barium tantalum sulfide BaTa₁₂S₁₆ (Cm)
functional: hybrid DFT (HSE06)
theoretical band gap: 0.00 eV

C12H12CuN2O2S (P-1)
functional: hybrid DFT (HSE06)
theoretical band gap: 3.20 eV

Ge₃P₄ (P4̄3m)
functional: hybrid DFT (HSE06)
theoretical band gap: 0.77 eV

Cs₃NdSb₂O₆ (P3̄m1)
functional: hybrid DFT (HSE06)
remark: 4f levels left out
theoretical band gap: 3.94 eV

Rh2S2IBr (Cm)
functional: r2SCAN+rVV10
theoretical band gap: 0.82 eV

Aurivillius-phase Bi₂NbO₅F (Pca2₁)
functional: hybrid DFT (HSE06)
theoretical band gap: 3.64 eV

La2CoGeO6 (P21/c)
functional: hybrid DFT (HSE06)
theoretical band gap: 4.38 eV

HfZrAs2S2 (Imm2)
functional: hybrid DFT (HSE06)
theoretical band gap: 0.00 eV

intermetallic Ag₇Zn₂Ga₂ (Imm2)
functional: DFT (r2SCAN)
theoretical band gap: 0.00 eV

SrInIO₆ (P3̄1c)
functional: hybrid DFT (HSE06)
theoretical band gap: 4.18 eV

Ti₄V₂N₃S₃ (C2/c)
functional: hybrid DFT (HSE06)
theoretical band gap: 0.00 eV

MgRuCl6 (P-31m)
functional: hybrid DFT (HSE06)
theoretical band gap: 1.86 eV